Computed values

Compound & Space group & Functional & Remark & Net moment [μB per atom] \\
\hline
Fe$_2$Al & P$\bar{3}$m1 & DFT (r2SCAN) & - & 1.59 \\
Tb$_3$Ni$_4$Cd$_2$ & R3m & DFT (r2SCAN) & 4f moments left out & 0.00 \\
ScZnPO & R$\bar{3}$m & DFT (r2SCAN) & - & 0.00 \\
CaGeSi$_3$O$_9$ & P$\bar{6}$c2 & DFT (r2SCAN) & - & 0.00 \\
Er$_2$Cu$_4$P$_5$ & I4/mmm & DFT (r2SCAN) & 4f moments left out & 0.00 \\
Sr2Sn & P42/mnm & DFT (r2SCAN) & - & 0.00 \\
PbAc$_2$I$_2$ & P$\bar{3}$m1 & rev-vdW-DF2 & - & 0.00 \\
TiV$_2$Ru$_5$Ge$_2$ & P4/mbm & DFT (r2SCAN) & - & 0.24 \\
K$_4$FeCrO$_8$ & P2$_1$/m & r²SCAN+U & the magnetic order is undecided & 0.00 \\
cubic Na3SbSe4 & I-43m & r²SCAN+rVV10 & - & 0.00 \\
ice VIII (H2O) & I41/amd & DFT (r2SCAN) & - & 0.00 \\
Ac$_8$(AsO$_3$)$_7$(AsO$_4$) & Pm & DFT (r2SCAN) & - & 0.00 \\
CaNd$_2$Pd$_2$ & P4/mbm & DFT (r2SCAN) & 4f moments left out & 0.00 \\
CsRbI & R3m & vdW-DF-cx & - & 0.00 \\
TiNi$_6$Si & Fm$\bar{3}$m & DFT (r2SCAN) & - & 0.00 \\
magnesium thioaluminate & C222$_1$ & DFT (PBEsol) & - & 0.00 \\
Y$_3$MgNi$_2$Ag & Pmmn & DFT (r2SCAN) & the magnetic order is undecided & 0.09 \\
Ni2 P2 Sm1 & I4/mmm & DFT (r2SCAN) & 4f moments left out & 0.00 \\
RhPt4SnP & P4/mmm & DFT (r2SCAN) & - & 0.00 \\
MnOBr & Pmmn & r²SCAN+rVV10 & - & 1.33 \\
Cs$_2$Ta$_3$SnSb$_4$ & R$\bar{3}$m & r²SCAN+rVV10 & - & 0.00 \\
LaIr2As2 & P4/nmm & DFT (r2SCAN) & - & 0.00 \\
PrZrGe & I4/mmm & DFT (r2SCAN) & 4f moments left out & 0.53 \\
BaPdHg & P63/mmc & DFT (r2SCAN) & - & 0.00 \\